Computed values

[HSE06] Si DB with Si_2O backbonding near the HfO2/Si(001) interface, 0.4 Å into the Si from interface 1, the upper (001) face of Si against HfO2, total charge 0, reaction: Si• + H2S → Si-SH + H (remark: one path at one site in one model; the bonds that change differ from those named; the released atom ends up bonded, not free; not checked against measurements): energy at the top of the minimum-energy path relative to the unreacted neutral dangling bond and isolated H2S = 0.75 eV, relative energy of the final state (zero: separated neutral dangling bond and H2S gas molecule) = 0.42 eV